First-principles data

Calculations on La₂NiPt₃Ge₄ (P-4m2) with DFT-r2SCAN yield an average QTAIM atomic volume of La of 20.9 Å³, an average QTAIM atomic volume of Ni of 15.0 Å³, an average QTAIM atomic volume of Pt of 23.0 Å³ and an average QTAIM atomic volume of Ge of 16.0 Å³.
With r2SCAN+U, we obtain for AgCu₂SnF₈ (C2/m) an average QTAIM atomic volume of Ag of 20.5 Å³, an average QTAIM atomic volume of Cu of 11.9 Å³, an average QTAIM atomic volume of Sn of 9.4 Å³ and an average QTAIM atomic volume of F of 14.4 Å³.
With DFT-r2SCAN, we obtain for Ta₁₄WRu (Cmmm) an average QTAIM atomic volume of Ta of 17.2 Å³, an average QTAIM atomic volume of W of 19.8 Å³ and an average QTAIM atomic volume of Ru of 20.0 Å³.
Calculations on K₂TlRh₃F₁₂ (R-3m) with DFT-r2SCAN yield an average QTAIM atomic volume of K of 22.9 Å³, an average QTAIM atomic volume of Tl of 26.0 Å³, an average QTAIM atomic volume of Rh of 12.1 Å³ and an average QTAIM atomic volume of F of 14.7 Å³.
Calculations on Au₇In₂Ge₂ (C2/m) with DFT-r2SCAN yield an average QTAIM atomic volume of Au of 21.3 Å³, an average QTAIM atomic volume of In of 17.4 Å³ and an average QTAIM atomic volume of Ge of 16.6 Å³.
Calculations on Nb4NiSi (I422) with DFT-r2SCAN yield an average QTAIM atomic volume of Nb of 16.1 Å³, an average QTAIM atomic volume of Ni of 14.7 Å³ and an average QTAIM atomic volume of Si of 16.6 Å³.
With r2SCAN+rVV10, we obtain for TlAuCl₅ (P-1) an average QTAIM atomic volume of Tl of 25.7 Å³, an average QTAIM atomic volume of Au of 20.3 Å³ and an average QTAIM atomic volume of Cl of 29.3 Å³.
With DFT-r2SCAN, we obtain for SrMgAu₂Al₂ (P-3m1) an average QTAIM atomic volume of Sr of 20.5 Å³, an average QTAIM atomic volume of Mg of 5.9 Å³, an average QTAIM atomic volume of Au of 38.4 Å³ and an average QTAIM atomic volume of Al of 13.5 Å³.
Calculations on SrTi₄(AsO₄)₆ (R-3) with DFT-r2SCAN yield an average QTAIM atomic volume of Sr of 18.2 Å³, an average QTAIM atomic volume of Ti of 6.8 Å³, an average QTAIM atomic volume of As of 7.6 Å³ and an average QTAIM atomic volume of O of 15.9 Å³.
With r2SCAN+rVV10, we obtain for C₁₀H₂F₄ (P2₁/c) an average QTAIM atomic volume of C of 11.0 Å³, an average QTAIM atomic volume of H of 5.1 Å³ and an average QTAIM atomic volume of F of 14.8 Å³.
Calculations on C₁₅H₁₇N₃O₂S (P-1) with r2SCAN+rVV10 yield an average QTAIM atomic volume of C of 9.4 Å³, an average QTAIM atomic volume of H of 6.1 Å³, an average QTAIM atomic volume of O of 16.8 Å³, an average QTAIM atomic volume of N of 10.9 Å³ and an average QTAIM atomic volume of S of 30.1 Å³.
Calculations on Bi₃TeSe₆ (P2₁/m) with r2SCAN+rVV10 yield an average QTAIM atomic volume of Bi of 25.0 Å³, an average QTAIM atomic volume of Te of 28.4 Å³ and an average QTAIM atomic volume of Se of 33.3 Å³.